First-principles data

With optB88-vdW//r2SCAN+rVV10, we obtain for the reaction [C2F3O2]* + MoO2Cl2 → Cl* + [C2F3O2]MoO2Cl at a full inhibitor layer of CF3COOH (bound by CF3COOH + NH2* → C2O2F3* + NH3; 3.4 per nm²), less one molecule per cell, on a-Si3N4 with 4.3 NH2/nm² and 4.3 NH/nm² (supercell area of 1.16 nm²) (remark: not checked against measurements; its edge-sharing tetrahedra may be unusually reactive; one patch of a glass that a learned potential made; the slab has a lower form) a transition-state energy relative to the separated reactants of 0.95 eV, a barrier height measured from the adsorbed state of 1.96 eV, a reaction energy with the products still adsorbed, referenced to the separated reactants of -0.01 eV and a reaction energy to the fully separated products, referenced to the separated reactants of 0.69 eV.
Calculations on the reaction [S]* + Mo(NtBu)2(NMe2)2 → NMe2* + [S]Mo(NtBu)2(NMe2)* (Mo(NtBu)2(NMe2)2 = bis(tert-butylimido)bis(dimethylamido)molybdenum) at a full inhibitor layer of butanethiol (bound by BuSH → C4H9* + S* + ½ H2; 2.7 per nm²) on bare W(110) (1.48 nm² cell) with rev-vdW-DF2//r2SCAN+rVV10 (remark: not checked against measurements; an unconfirmed saddle) yield a transition-state energy relative to the separated reactants of 1.07 eV and a barrier height measured from the adsorbed state of 1.80 eV.
Calculations on the reaction [C5H6O2]H* + HfCp(NMe2)3 → [C5H6O2]Hf(C5H5)(NMe2)2* + HNMe2 (HfCp(NMe2)3 = (cyclopentadienyl)tris(dimethylamido)hafnium) at a full inhibitor layer of acetylacetone (enol) (bound by Hacac → C5H7O2* + ½ H2; 2.5 per nm²), less one molecule per cell, on clean (0001) facet of Ru (supercell area of 1.57 nm²) with rev-vdW-DF2//r2SCAN+rVV10 (remark: not checked against measurements) yield a transition-state energy relative to the separated reactants of -0.66 eV, a barrier height measured from the adsorbed state of 0.27 eV, a reaction energy with the products still adsorbed, referenced to the separated reactants of -1.09 eV and a reaction energy to the fully separated products, referenced to the separated reactants of -0.72 eV.
Calculations on the reaction Mo(CO)6 → Mo(CO)5* + CO at a full inhibitor layer of 1,2,4-triazole (bound by triazole + OH* → C2H2N3* + H2O; 3.4 per nm²) on a-SiO2 with an OH site density of 4.1 sites/nm² (supercell area of 1.45 nm²) with HSE06-D3(BJ)//r2SCAN+rVV10 (remark: not checked against measurements; one patch of a glass that a learned potential made; the slab has a lower form) yield a transition-state energy relative to the separated reactants of 1.16 eV, a barrier height measured from the adsorbed state of 1.78 eV, a change in transition-state energy on inhibition, inhibited minus uninhibited, most favourable site on each surface of 0.90 eV, a reaction energy with the products still adsorbed, referenced to the separated reactants of 0.91 eV and a reaction energy to the fully separated products, referenced to the separated reactants of 1.08 eV.
Calculations on the reaction Mo(C6H6)2 → Mo(C6H6)* + C6H6 at a full inhibitor layer of acetylacetone (enol) (bound by Hacac + OH* → C5H7O2* + H2O; 3.6 per nm²) on amorphous Al2O3 with 7.2 OH per nm² (1.11 nm² cell) with optB88-vdW//r2SCAN+rVV10 (remark: not checked against measurements; a higher saddle may lie on the way; a structure isn't fully relaxed; from a constrained structure, not a true saddle; one patch of a glass that a learned potential made; the slab has a lower form) yield a transition-state energy relative to the separated reactants of 3.67 eV and a change in transition-state energy on inhibition, inhibited minus uninhibited, most favourable site on each surface of 3.04 eV.
With ωB97M-V//r2SCAN+rVV10, we obtain for the reaction Hf(NMe2)4 → HfC8H24N4(H)* (in which the surface's O-H bond parts, with what it took from the surface in brackets; Hf(NMe2)4 = tetrakis(dimethylamido)hafnium) at a full inhibitor layer of hexanethiol (bound by HexSH + OH* → C6H13S* + H2O; 4.2 per nm²) on a-HfO2 with an OH site density of 6.7 sites/nm² (supercell area of 1.19 nm²) (remark: not checked against measurements; one patch of a glass that a learned potential made) a transition-state energy relative to the separated reactants of 0.71 eV, a barrier height measured from the adsorbed state of 1.59 eV and a change in transition-state energy on inhibition, inhibited minus uninhibited, most favourable site on each surface of 3.36 eV.